DFT results

## K4MgCr2F11 [P4/mmm]
r2SCAN+U results
remark: the magnetic order is undecided
net magnetic moment μ: 0.4 μB per atom

## defect antifluorite Li6CoO4
r²SCAN results
remark: the magnetic order is undecided
net magnetic moment μ: 0.3 μB per atom

## PbGeTeSe [R3m]
GGA-PBE results
formation energy per atom: -0.3 eV per atom

## K2PbCuCl6 [P21/c]
r2SCAN+rVV10 results
current spin polarization along the optimal direction: 0.0 %
largest altermagnetic splitting between spin-up and spin-down bands: 0.00 eV
average altermagnetic spin splitting: 0.000 eV
stabilization energy of the best altermagnetic state over the best non-altermagnetic state: -0.9 meV per magnetic atom

## UAu3Si [I4mm]
GGA-PBE results
largest local moment: 2.44 μ_B
net magnetization: 0.00 T
absolute DOS spin polarization at EF: 0.0 %
E(lowest non-FM order) − E(FM): -2 meV per magnetic atom

## K2CrCl6 [Fm-3m]
r2SCAN+U results
density ρ: 2.48 g/cm3
formation energy with respect to competing phases: 54 meV/atom

## Li2FeBr4 [Cmmm]
PBEsol+DMFT at 600 K, paramagnetic results
largest DMFT instantaneous on-site magnetic moment (z component): 3.88 μ_B
largest dynamically screened local magnetic moment along a single axis in the paramagnetic phase (DMFT): 3.9 μ_B
calculated energy gap of the paramagnetic state from dynamical mean-field theory: 3.0 eV

## antifluorite Na2S [Fm-3m]
r2SCANh results
calculated direct gap Eg^dir: 3.65 eV
density ρ: 1.88 g/cm3
formation energy with respect to competing phases: -608 meV/atom
experiment: density = 1.856 g/cm³ (293 K)

## Pb3TiO5 [P1]
HSE06 results
calculated VBM–CBM gap: 3.5 eV

## NbPdP8 [P-1]
r²SCAN results
G: 56 GPa
Young's modulus E: 140 GPa

## AgBaGdTe3 [Cmcm]
r2SCAN+rVV10 results
formation energy per atom: -1.5 eV per atom

## Na3GaS3 [P21/c]
r²SCAN results
volume per atom: 22 A^3/atom

## La4O5Se [P-3m1]
GGA-PBE results
calculated direct gap Eg^dir: 2.47 eV

## Cs3W2F9 [R3m]
r2SCAN+U results
formation energy per atom: -2.8 eV per atom

## Na2PdAs2 [P21/c]
r²SCAN results
density ρ: 5.00 g/cm3
energy of cohesion: 2.96 eV per atom

## BaMgH4 [Cmcm]
HSE06 results
calculated VBM–CBM gap: 3.3 eV

## FeOsCl8 [P2/c]
r2SCAN+U+rVV10 results
largest local moment: 3.86 μ_B
net magnetization: 0.00 T
E(lowest non-FM order) − E(FM): -51 meV per magnetic atom

## Lu2AuO2Br3 [P-1]
r²SCAN results
net magnetic moment μ: 0.0 μB per atom

## HfPtSn [F-43m]
r2SCAN+rVV10 results
density ρ: 12.93 g/cm3
formation energy with respect to competing phases: -221 meV/atom
energy of cohesion: 6.51 eV per atom

## Li4PbO4 [Cmcm]
r²SCAN results
density ρ: 5.08 g/cm3
formation energy with respect to competing phases: -13 meV/atom
energy of cohesion: 4.02 eV per atom
experiment: density = 4.98 g/cm³ (orthorhombic)

## PbV3O6(PO4) [P1], gap: HSE06, wavelength: 589, thickness: 500
r2SCAN+U with independent particles and HSE06's gap results
α(589 nm): 0.00 per μm

## CoPtF6 [R-3]
r2SCAN+U fit to orders, mean field results
mean-field estimate of the Curie point from Jij fitted to spin-configuration energies: 11 K

## double perovskite Ca2FeMoO6
r2SCAN+U results
formation energy per atom: -2.6 eV per atom

## I4O10 [P-1]
r2SCAN+D4 results
net magnetic moment μ: 0.0 μB per atom

## UZrN2 [R-3m]
GGA-PBE results
formation energy per atom: -1.5 eV per atom

## alpha-GaGeTe
an optimally tuned hybrid (PBE-based) results
tuned percentage of short-range HF exchange: 25.6 %
WF spread Ω for the orbital used to tune the hybrid: 2.44 Å²

## Mn2SeI2 [I-4m2]
r²SCAN results
largest local moment: 4.29 μ_B
net magnetization: 0.00 T
E(lowest non-FM order) − E(FM): -91 meV per magnetic atom

## Heusler Ru2TiAl
the RPA on formation and cohesion (on PBEsol's orbitals) results
remark: from hcp Ti
RPA formation energy: -0.74 eV per atom

## NiFeF6 [P4/m]
r2SCAN+U results
density ρ: 3.64 g/cm3
density of states at the Fermi energy: 0.163 per eV per atom

## K2CuO3 [Cmcm]
r²SCAN results
density ρ: 2.97 g/cm3
formation energy with respect to competing phases: 210 meV/atom
energy of cohesion: 3.31 eV per atom

## Mo2NiOsP2 [P-62m]
r²SCAN results
calculated VBM–CBM gap: 0.0 eV

## CmTlPb2Po4 [I-4m2]
r²SCAN results
volume per atom: 37 A^3/atom